With r2SCAN, we obtain for Al substituting for Zn (4-fold site) in Zn3Ga2Si3N8 (space group Cmm2) (1 in 6) an a-axis length of 6.189 angstrom, a unit-cell edge length b of 6.210 angstrom, a c-axis length of 8.861 angstrom, a doped-site bond distance d_avg, averaged over the 4 nearest neighbours of 1.891 angstrom and a lattice volume change on a per-atom basis of -0.725 %.

With r2SCAN+D4, we obtain for a neutral Al vacancy in InAl2BN4 (space group P-42m) (64-atom cell, from the pure elements) an E_form of 7.34 eV.